DFT results

GGA-PBEsol gives Al7 Ga5 (space group C2/m, no. 12) an energy of formation of 0.0 eV/atom.

TM predicts that Nb2Te3Se3 (space group Pm) (remark: doubtful: it includes the strain energy of another functional's geometry) has an energy of formation of -0.5 eV/atom.

r2SCAN meta-GGA gives YAu2In (space group P63/mmc) an energy of formation of -0.8 eV/atom.

GGA-PBEsol gives AgRh3Ni3Pt2 (space group Cm) an energy of formation of 0.1 eV/atom.

HSE06 hybrid DFT gives Cd1 Sb2 Sn1 Sr1 (space group Cmc2$_{1}$, no. 36) (remark: doubtful: it includes the strain energy of another functional's geometry) an energy of formation of -0.5 eV/atom.

r2SCAN+rVV10 gives Hf2 N2 O1 (space group P2$_{1}$/m, no. 11) an energy of formation of -2.4 eV/atom.

GGA-PBEsol gives Ir1 P1 Zr1 (space group Pnma, no. 62) an energy of formation of -1.3 eV/atom.

MACE-MPA-0 (machine-learned potential) predicts that Mn6BSi2 (space group P-62m) has an energy of formation of -0.4 eV/atom.

HSE06 hybrid DFT gives As1 Na3 S4 (space group Pmn2$_{1}$, no. 31) an energy of formation of -0.8 eV/atom.

GGA-PBEsol gives Ag1 La6 Mg5 (space group Cmmm, no. 65) an energy of formation of -0.1 eV/atom.

r2SCAN-L predicts that ordered Sn$_{0.0625}$Ge$_{0.875}$Si$_{0.0625}$ (space group P3m1, no. 156) (remark: doubtful: it includes the strain energy of another functional's geometry) has an energy of formation of 0.0 eV/atom.

HSE06 hybrid DFT gives Fe1 Ti2 V1 (space group P4/mmm, no. 123) (remark: doubtful: it includes the strain energy of another functional's geometry) an energy of formation of 0.1 eV/atom.